{"compound": "WB2", "space_group": "R-3m, #166", "method": "MACE-MPA-0 (machine-learned potential)", "E_f [eV per atom]": -0.36}
{"compound": "Sn3SbO4F3", "space_group": "R3, #146", "method": "r2SCAN+rVV10", "E_f [eV per atom]": -1.80}
{"compound": "In3Ga2B2P7", "space_group": "R3m", "method": "HSE06 hybrid DFT", "E_f [eV per atom]": -0.09}
{"compound": "AgCd2AlS4", "space_group": "I-42m", "method": "PET-MAD-S 1.6 (machine-learned potential)", "E_f [eV per atom]": -0.89}
{"compound": "IrInO4", "space_group": "I4_1md, #109", "method": "r2SCAN meta-GGA", "E_f [eV per atom]": -1.17}
{"compound": "In2Al2N3As", "space_group": "Cm, #8", "method": "DFT-LDA", "remark": "doubtful: it includes the strain energy of another functional's geometry", "E_f [eV per atom]": -0.54}
{"compound": "LiSrZnF6", "space_group": "P312, #149", "method": "DFT (PBEsol)", "E_f [eV per atom]": -2.71}
{"compound": "BaPtCu4", "space_group": "P-6m2", "method": "DFT (PBEsol)", "E_f [eV per atom]": -0.15}